formula; space group; functional; result
Li2Mn2(SO4)3; Fmm2; r2SCAN+U; "ρ_calc 3.14 g/cm3; E_hull (compound itself excluded from the hull) 15 meV/atom"
OsOF3; I4/m; r2SCAN+rVV10; "ρ_calc 7.07 g/cm3; cohesive energy of the solid 4.47 eV/atom"
ScIrAs; P-62m; r2SCAN; "ρ_calc 10.53 g/cm3; E_hull (compound itself excluded from the hull) 18 meV/atom; cohesive energy of the solid 5.74 eV/atom; D(EF) 0.53 per eV per atom"
CaCu2In; Fm-3m; r2SCAN; volume 18.3 A^3/atom
TiZn2; P63/mmc; PBE; "ρ_calc 6.53 g/cm3; E_hull (compound itself excluded from the hull) -3 meV/atom; cohesive energy of the solid 2.70 eV/atom; D(EF) 0.60 per eV per atom"
CaSiN2; I-42d; an optimally tuned hybrid (PBE-based); "offset of the lowest direct gap above the band gap, calculated with the optimally tuned hybrid 0.15 eV; tuned amount of Fock exchange in the short range 24.4 %; Wannier function spread (tuning orbital) 1.61 Å²"
P4Se3S; Cmc21; r2SCAN+D4; magnetic moment 0.00 μB/atom
SnGe4Te5; R3m; PBEsol; ρ_calc 6.43 g/cm3
CaCu3Mn3RuO12; R-3; r2SCAN; "ρ_calc 6.01 g/cm3; E_hull (compound itself excluded from the hull) 16 meV/atom; cohesive energy of the solid 4.86 eV/atom; D(EF) 0.28 per eV per atom"
Cs7(TeO3)2I3; P-3; r2SCAN; magnetic moment 0.00 μB/atom
Ag3AsS4; Pmn21; r2SCAN+rVV10; enthalpy of formation -0.14 eV/atom
VCo; P4/mmm; PBE; magnetic moment 0.00 μB/atom
BiRuTcO6; R3; r2SCAN; "ρ_calc 7.37 g/cm3; E_hull (compound itself excluded from the hull) 180 meV/atom; cohesive energy of the solid 4.77 eV/atom"
PbPtF6; R-3m; the Bethe-Salpeter equation (on r2SCAN's bands); "BSE-calculated electron–hole binding energy of the lowest-lying spin-singlet exciton 2.896 eV; singlet–triplet energy gap ΔEST 509.4 meV"
GdAlB4; Cmmm; r2SCAN; volume 10.3 A^3/atom
ScNiSi3; Cmmm; PBE; volume 15.3 A^3/atom
Na2ZnH4; Pmn21; PBE; "ρ_calc 1.72 g/cm3; E_hull (compound itself excluded from the hull) -18 meV/atom; cohesive energy of the solid 1.91 eV/atom"
spinel MgIn2Se4; -; GW (G₀W₀@r2SCAN); computed band gap 2.08 eV
Rb3MgH5; I4/mcm; G0W0 with the Bethe-Salpeter equation (from r2SCAN); "computed G0W0+BSE optical gap 4.99 eV; G0W0-BSE energy of the first direct exciton 5.02 eV; computed exciton binding energy Eb accounted for in the optical band gap 0.68 eV"
K2IrTa2O9; P-3m1; r2SCAN; volume 12.9 A^3/atom
FeHAs2O7; P1; r2SCAN+U; volume 11.9 A^3/atom
scheelite-type KOsO4; -; r2SCAN; magnetic moment 0.00 μB/atom
B1 LaP; -; BEEF-vdW; magnetic moment 0.00 μB/atom
BaAgCuTe2; Pnma; HSE06; computed band gap 1.46 eV